DFT results

formula  space group  case  experiment  functional  remark  result
CrP₂ (chromium diphosphide)  P6̄m2, No. 187  -  -  vdW-DF3-opt1  -  B0 143 GPa
Pt₃Ni₂CuAl₆  Cmmm, No. 65  -  -  r2SCAN  -  first-shell Ni bond distance (max.) 3.174 Å
Ba₃BiAs₄  Immm, No. 71  +1.5% [001] uniaxial strain  -  HSE06  doubtful  density of states N(E) averaged over approximately EF ± 0.2 eV 0.204 states/eV per atom
PdNiCuIn  Pmmm, No. 47  -  -  HSE06  -  B0 143 GPa
Co₂Pt₃Ni₂  I4mm, No. 107  +2.4% [110] uniaxial strain  -  PBEsol  -  density of states N(E) averaged over approximately EF ± 0.2 eV 1.174 states/eV per atom; electron spin polarization in an energy window around EF -59.49 %; maximum spin magnetic moment on a single atom 1.945 μ_B; ΔE vs. the undeformed cell 4.922 meV atom⁻¹; uniaxial stress (tension positive) 5.290 GPa
ordered Pd₃In₀.₅Al₀.₂₅Ga₀.₂₅  I4/mmm, No. 139  -  -  SevenNet-l3i5 (machine-learned potential)  without LO-TO splitting  highest-frequency Γ mode without LO–TO splitting 229 1/cm
Cd2SnZn2Te5  Cm  Cm order with 53% unlike pairs  -  rev-vdW-DF2  doubtful: it includes the strain energy of another functional's geometry  formation energy -0.28 eV per atom
Hf₃NiO  Cmcm, No. 63  -  -  PET-OMAD-S (machine-learned potential)  -  frequency of the lowest Γ-point optical mode (negative values denote imaginary frequencies) 81.65 1/cm
C₄H₂₄Cl₂N₈NiO₈Te₄  P1̄, No. 2  -  -  rVV10  -  volume 11.0 Å3/atom
WVSTe3  P3m1  spins alternating (0001) planes  -  rev-vdW-DF2  -  density of states N(E) averaged over approximately EF ± 0.4 eV 0.444 states/eV per atom; maximum spin magnetic moment on a single atom 0.762 μ_B; total energy referenced to the ferromagnetically initialised calculation -0.06 meV per V atom
ordered CdSe₀.₂₅Te₀.₇₅  P3m1, No. 156  -  -  r2SCAN  -  mass density 5.611 g/cc; mean NN distance 2.771 Å; lattice constant a 4.566 Å; lattice parameter c 14.94 Å; ⟨d⟩ from the Se site to its 4 NNs 2.719 Å
ZnTiN2  I-42d  -  -  MACE-MPA-0 (machine-learned potential)  without LO-TO splitting  highest-frequency Γ mode without LO–TO splitting 720 1/cm
α-molybdenum trioxide  Pnma, No. 62  -  band gap 2.9 eV (crystalline)  rev-vdW-DF2  -  theoretical band gap Eg 1.75 eV
USn₃  Pm3̄m, No. 221  -  -  PBEsol  not the ground state; doubtful  electron spin polarization in an energy window around EF 47.99 %; maximum spin magnetic moment on a single atom 1.240 μ_B
C6Cl6  P21/c  -  -  HSE06+D3(BJ)  -  average electron effective mass 0.73 m_e
Ba₄TiRuO₈  Cmmm, No. 65  -1.5% [010] uniaxial strain  -  HSE06  -  theoretical band gap Eg 1.77 eV